Calculated properties

## NbCo2NiSi5 (P3m1, no. 156)
r²SCAN results
density ρ: 5.629 g/cm³
mean distance to the closest neighbouring atom: 2.315 angstrom
lattice parameter along the a axis: 3.827 angstrom
cell parameter along the c axis: 9.532 angstrom
⟨d⟩ from the Nb site to its 10 NNs: 2.624 angstrom